Computed values

Mo(NMe2)4 adsorbed on amorphous SiO2 with 4.1 F per nm², non-dissociative adsorption, θ = 0.69 nm⁻² by r2SCAN+rVV10 (remark: one small patch, and a learned potential made the glass; the surface is metastable, as it has a lower form; at best metastable, as a reacted form is lower in r2SCAN+rVV10) → energy cost of deforming the surface to its adsorbed geometry 2.02 eV, deformation energy of the adsorbate 0.93 eV, interaction energy (E_int) of the distorted fragments, adsorbate and surface -3.76 eV, change in nonlocal dispersion energy on adsorption -0.70 eV